Calculated properties

[mBEEF] 1T-niobium diselenide, +2.4% uniaxial strain along [11-20], other dimensions held: computed energy band gap = 0.0 eV [experiment: unstrained NbSe2 (trigonal prismatic polymorph): band gap 0 eV (a metal, no gap)]